crystal & space group & system & experiment & theory & remark & result \\
\hline
Ba2ZrTiO6 & Fm-3m & neutral Ba vacancy, 30-atom cell & - & DFT (PBE) & - & total magnetization of the cell 1.986 Bohr magnetons; maximum site-projected spin moment 0.126 Bohr magnetons \\
chalcopyrite ZnGeP2 & I-42d & (110) surface, 5.8 Å film & - & DFT (PBE) & - & surface energy γ 0.77 J m⁻² \\
SnSb2Te4 & R-3m, rhombohedral & - & - & hybrid DFT (HSE06) & - & computed direct gap Eg,dir 0.282 eV \\
ordered W0.25Mo0.75N & P-6m2, hexagonal & - & - & DFT (PBEsol) & - & electronic density of states near the Fermi level (within about 0.4 eV) 0.400 states/eV per atom \\
GeGa2Te4 & R3m, rhombohedral & nanosheet, 1 layer & - & rVV10 & - & electronic density of states near the Fermi level (within about 0.2 eV) 0.275 states/eV per atom \\
CsAs4F13 & I-4 & O substituting for F (site 2 of 4), 1 in 26 & - & DFT (PBEsol) & - & c-axis length 6.750 angstrom; mean dopant–nearest-neighbour distance 1.659 angstrom; relative change in volume per atom 5.617 % \\
β-MoB2 & R-3m & (11-20) surface, 7.5 Å film & - & DFT (PBE) & - & nearest-neighbor distance averaged over all atoms 1.899 angstrom; slab thickness between the outermost nuclei 6.176 angstrom; minimum interatomic distance 1.667 angstrom \\
Cu2Al5 & P-1, triclinic & (010) facet, 5.7 Å film & - & DFT (PBE) & - & computed VBM–CBM gap 0.00 eV \\
PbF2 & Fm-3m & (111) surface, 10.2 Å film & - & optB88-vdW & doubtful: the cell isn't fully relaxed & surface energy γ 0.38 J m⁻² \\
Ru2Al3 & I4/mmm, tetragonal & v_Al^× defect (next to 6 Al and 8 Ru), 45-atom cell, Ru-rich & - & SevenNet-l3i5 (machine-learned potential) & - & energy of formation 2.39 eV \\
ordered Ta0.75Nb0.25 & Fm-3m, cubic & W_Ta defect (next to 4 Nb and 4 Ta), 1 in 24 & - & DFT (PBEsol) & - & electronic density of states near the Fermi level (within about 0.4 eV) 1.254 states/eV per atom \\
Al2Pd3 & I4/mmm & (110) surface, 6.5 Å film & - & DFT (r2SCAN) & doubtful & electronic density of states near the Fermi level (within about 0.2 eV) 0.491 states/eV per atom \\
B3Al4NAs6 & Cm, monoclinic & - & - & hybrid DFT (HSE06) & - & computed maximum bandgap in the neighbourhood of the Fermi energy 0.380 eV; computed highest occupied to lowest unoccupied eigenvalue gap 0.380 eV \\
HgCd2STe2 & P3m1, trigonal & I_Te defect (next to 1 Cd and 3 Hg), 1 in 8 & - & DFT (r2SCAN) & - & lattice parameter a 4.500 angstrom; c-axis length 11.12 angstrom; ⟨dNN⟩ (dopant site, 4-fold coordination) 3.109 angstrom; relative change in volume per atom 1.876 % \\
Ta2NbCN2 & Amm2 & (010) surface, 4.6 Å film & - & DFT (LDA) & - & nearest-neighbor distance averaged over all atoms 2.006 angstrom; slab thickness between the outermost nuclei 3.482 angstrom; minimum interatomic distance 1.991 angstrom \\
ordered In0.6Ga0.4P0.6As0.4 & Cm, monoclinic & - & - & DFT (PBE) & - & computed maximum bandgap in the neighbourhood of the Fermi energy 0.226 eV; computed highest occupied to lowest unoccupied eigenvalue gap 0.226 eV \\
ordered Hf0.5Zr0.5O2 & P21/m, monoclinic & v_Zr^× defect, 24-atom cell, from the pure elements & - & PET-OMat-S+D3(BJ) (machine-learned potential) & - & energy of formation 16.28 eV \\
Nb & - & (110) facet, 4.7 Å film & work function = 4.33 eV ((110) face, photoelectric) & DFT (LDA) & - & work function Φ 4.67 eV \\
alpha-WSi2 & - & (001) facet, 7.8 Å film & WSi2 (I4/mmm): work function = 4.7 eV (300 K) & DFT (PBEsol) & - & work function Φ 4.53 eV \\
TiSi & Cmmm, orthorhombic & (100) facet, 5.4 Å film & - & DFT (PBEsol) & doubtful & electronic density of states near the Fermi level (within about 0.2 eV) 0.874 states/eV per atom \\
In2AlAs2Sb & Imm2, orthorhombic & (100) facet, 6.4 Å film & - & PW91 & - & computed VBM–CBM gap 0.32 eV \\
rhombohedral GeTe & - & (11-20) facet, 10.4 Å film & - & HSE06@PBE & - & computed direct gap Eg,dir 0.958 eV \\
Ga2AlN2As & P3m1, trigonal & - & - & DFT (PBEsol) & - & enthalpy of formation -0.46 eV atom⁻¹ \\
BiInSe3 & P21/m, monoclinic & - & - & PBE+D3(BJ) & - & lattice parameter a 7.057 angstrom; b-axis lattice constant 4.045 angstrom; c-axis length 9.608 angstrom; density 6.995 g/cc; nearest-neighbor distance averaged over all atoms 2.775 angstrom; lattice parameter β (conventional cell) 103.9 ° \\